Calculated properties

Compound	Symmetry	Case	Theory	Remark	Result
K₄ZnPAs	Cm	-	DFT-PBE	-	theoretical bandgap 0.9 eV
Mo₂SSeTe₂	P3m1	Se_{Te}× (site 1 of 2), 24-atom cell, chemical potentials of the pure elements	PBE+D3(BJ)	-	defect formation energy -0.7 eV
GaAlN2	Pmc21	Ge substituting for Al, 1 in 8	DFT-PBE	-	unit-cell parameter a 3.188 angstrom; b lattice parameter 5.517 angstrom; length of lattice vector c 5.192 angstrom; mean distance between the dopant and its 4 nearest neighbours 1.931 angstrom; volume change per atom 1.911 %
gamma-yttrium disilicate	P2₁/c	(010) surface, 5.4 Å slab	DFT-PBEsol	-	surface energy per unit area 1.1 J m-2
monoclinic GaAlO₃	C2/m	(100) surface, 11.8 Å slab	DFT-PBEsol	-	average distance from each atom to its closest neighbor 1.810 angstrom; vertical distance between the film's topmost and bottommost nuclei 9.856 angstrom; smallest interatomic separation 1.761 angstrom
NiAs₂O₄	P4₂/mbc	Sn_{As}, on 1 of 8 sublattice sites	DFT-PBEsol	-	length of lattice vector c 5.698 angstrom; mean distance between the dopant and its 3 nearest neighbours 2.124 angstrom; volume change per atom -0.280 %
SnPt₂S₂TeSe₃	-	2D sheet	DFT-r2SCAN	-	E_mix (reference: SnPt₂S₂Se₄ and SnPt₂S₂Te₄ sheets of the same type) 5.685 meV per atom
CdSb-type zinc monoarsenide	-	(001) surface, 11.5 Å slab	SCAN	doubtful: it includes the strain energy of another functional's geometry	surface energy per unit area 0.5 J m-2